Computed values

Calculations on TmTi31C32 [C2/m] with r2SCAN yield a shear modulus of elasticity of 184 GPa and a Young's modulus of elasticity of 445 GPa. Calculations on CaCu5-type LaCu5 with r2SCAN yield a shear modulus of elasticity of 32 GPa and a Young's modulus of elasticity of 87 GPa. With r2SCAN, we obtain for NpHfC2 [R-3m] a shear modulus of elasticity of 121 GPa and a Young's modulus of elasticity of 299 GPa. With r2SCAN, we obtain for CsLa3Ni8Ge8 [P2/c] a shear modulus of elasticity of 30 GPa and a Young's modulus of elasticity of 79 GPa. Calculations on Sc2Hf5Nb3C10 [C2/m] with r2SCAN yield a shear modulus of elasticity of 193 GPa and a Young's modulus of elasticity of 460 GPa. With r2SCAN, we obtain for Pd5Bi2 [C2/m] a shear modulus of elasticity of 29 GPa and a Young's modulus of elasticity of 80 GPa. Calculations on Co8Ir15Zn9 [P3m1] with r2SCAN yield a shear modulus of elasticity of 115 GPa and a Young's modulus of elasticity of 299 GPa. With r2SCAN, we obtain for Pd5In2Al [Pbam] a shear modulus of elasticity of 44 GPa and a Young's modulus of elasticity of 120 GPa. With r2SCAN, we obtain for CrTi2N3 [I4/mmm] a shear modulus of elasticity of 191 GPa and a Young's modulus of elasticity of 467 GPa. Calculations on Ta49Ni11Si12 [P422] with r2SCAN yield a shear modulus of elasticity of 121 GPa and a Young's modulus of elasticity of 309 GPa. With PBEsol, we obtain for ZrSiSe [P4/nmm] a shear modulus of elasticity of 81 GPa and a Young's modulus of elasticity of 198 GPa. With r2SCAN+U, we obtain for olivine LiFeAsO4 [Pnma] a shear modulus of elasticity of 44 GPa and a Young's modulus of elasticity of 114 GPa. Calculations on CaBi4O9 [P2/c] with r2SCAN+rVV10 yield a shear modulus of elasticity of 43 GPa and a Young's modulus of elasticity of 109 GPa. With r2SCAN, we obtain for SrPd5 [P6/mmm] a shear modulus of elasticity of 50 GPa and a Young's modulus of elasticity of 131 GPa. With r2SCAN, we obtain for La3Al2O7 [I4/mmm] a shear modulus of elasticity of 107 GPa and a Young's modulus of elasticity of 271 GPa. Calculations on La4Pt2ThTe8 [I-4] with r2SCAN+rVV10 yield a shear modulus of elasticity of 27 GPa and a Young's modulus of elasticity of 70 GPa. With r2SCAN, we obtain for cubic cesium titanium iodide a shear modulus of elasticity of 5 GPa and a Young's modulus of elasticity of 14 GPa. With LDA, we obtain for pentatungsten trisilicide [P4/nmm] a shear modulus of elasticity of 174 GPa and a Young's modulus of elasticity of 433 GPa. With r2SCAN, we obtain for Ca2LaMg2Ge2O8(AsO4) [I41/acd] a shear modulus of elasticity of 68 GPa and a Young's modulus of elasticity of 174 GPa. With r2SCAN+U, we obtain for La15Cu16PdO48 [Cm] a shear modulus of elasticity of 74 GPa and a Young's modulus of elasticity of 192 GPa. Calculations on BaLa2Fe2O7 [P42/mnm] with r2SCAN+U yield a shear modulus of elasticity of 74 GPa and a Young's modulus of elasticity of 189 GPa. Calculations on Pt4AgAu [P3m1] with r2SCAN yield a shear modulus of elasticity of 50 GPa and a Young's modulus of elasticity of 140 GPa. With r2SCAN+rVV10, we obtain for MgSn2F10·2H2O [P-1] a shear modulus of elasticity of 20 GPa and a Young's modulus of elasticity of 47 GPa. With r2SCAN+rVV10, we obtain for Al7As5S3 [Pmc21] a shear modulus of elasticity of 32 GPa and a Young's modulus of elasticity of 80 GPa. Calculations on MoSn15Ge16Si32 [P-4] with r2SCAN yield a shear modulus of elasticity of 49 GPa and a Young's modulus of elasticity of 121 GPa. Calculations on K2NaYF6 [P21/c] with r2SCAN+rVV10 yield a shear modulus of elasticity of 19 GPa and a Young's modulus of elasticity of 49 GPa. With r2SCAN+rVV10, we obtain for K2AgP [Cmcm] a shear modulus of elasticity of 14 GPa and a Young's modulus of elasticity of 36 GPa. Calculations on CaBe8N6 [C2/m] with r2SCAN yield a shear modulus of elasticity of 146 GPa and a Young's modulus of elasticity of 350 GPa. Calculations on PdAu3Re4N8 [P63/mmc] with r2SCAN yield a shear modulus of elasticity of 121 GPa and a Young's modulus of elasticity of 317 GPa. With r2SCAN, we obtain for MgTaIrZn [F-43m] a shear modulus of elasticity of 67 GPa and a Young's modulus of elasticity of 180 GPa. Calculations on ThZrO4 [C2/c] with r2SCAN yield a shear modulus of elasticity of 75 GPa and a Young's modulus of elasticity of 196 GPa. With r2SCAN, we obtain for Co4Ge3As [R3] a shear modulus of elasticity of 61 GPa and a Young's modulus of elasticity of 159 GPa.